DFT results

Re4S4Te3Se in R3m (+1% biaxial strain in the (0001) plane, other dimensions held) was studied in r2SCAN (remark: without LO-TO splitting), where its highest zone-center phonon frequency equals 455 cm-1.

the Y-Cu-Al compound Y2CuAl in P4/mmm was studied in PBEsol, where its volume equals 21.4 Å³/atom.

Within mBJ, the lead zinc selenide PbZnSe2 in Pmn2_1 is found to have a hole mass (harmonic mean over directions) of 0.810 m_e.

the Ca-Cu-Al compound CaCuAl in P-6m2 was studied in r2SCAN, where its formation energy equals -0.19 eV/atom.

the copper silicide Cu5Si in Cmmm was studied in vdW-DF2, where its density of states within about 0.2 eV of the Fermi level equals 0.332 states/eV per atom.

Within HSE06, CsBe4P3 in P4/mmm (at 16 GPa) is found to have a volume of 14.0 Å³/atom.

Within HSE06, ordered MgSe0.25Te0.75 in R3m is found to have a theoretical smallest direct gap of 2.809 eV.

Within HSE06, SrLi2SiTe4 in I-42m is found to have a lowest optical phonon at the zone centre (negative if imaginary) of 51.26 cm⁻¹.

Within HSE06, the Nb-Pt-Al compound NbPtAl2 in P4/mmm (uniaxial [001] strain of +1.5%) is found to have a lowest optical phonon at the zone centre (negative if imaginary) of 90.98 cm⁻¹.

Within LDA, Sc2ZnAl3 in P63/mmc is found to have a formation energy of -0.48 eV/atom.

the sodium lanthanum thallium iodide Na2LaTlI6 in R3 (3 GPa) was studied in r2SCAN+D4, where its lowest optical phonon at the zone centre (negative if imaginary) equals 25.84 cm⁻¹, its mean electronic relative permittivity equals 4.309, its long-wavelength refractive index (mean over directions) equals 2.076 and its birefringence (extraordinary less ordinary index) equals -0.022.

Within HSE06, the barium magnesium oxide BaMg2O3 in Immm (-0.75% (010) biaxial strain) is found to have a theoretical smallest direct gap of 4.967 eV.

ordered CdSe0.75Te0.25 in Pmmm was studied in HSE06, where its theoretical band gap equals 0.00 eV.

the Zr-Ni-Ag compound ZrNi4Ag in F-43m (+2.4% (001) biaxial strain) was studied in EAM (force field), where its energy relative to the unstrained cell equals 9.150 meV/atom and its mean in-plane stress, positive in tension equals 4.444 GPa.

Within SevenNet-l3i5 (machine-learned potential), ordered Cu2ZnSi0.5Ge0.5S4 in Pm (in the unit cell of Cu4Cd2SiGeS8) is found to have a lowest optical phonon at the zone centre (negative if imaginary) of 59.62 cm⁻¹.

Within PET-MAD-S 1.6 (machine-learned potential), Ba2ZrPbO6 in Fm-3m (+1% uniaxial strain along [111]) is found to have an energy relative to the unstrained cell of 0.907 meV/atom and a uniaxial stress, positive in tension of 1.902 GPa.